DFT results

gas-phase reaction Al(CH3CH(CH3)O)(N(CH3)2)2 → Al(CH3CH(CH3)O)(N(CH3)2) + N(CH3)2 by r2SCAN-D4//PBE0-D3(BJ) (remark: not checked against measurements) => 298 K enthalpy of reaction 348.0 kJ/mol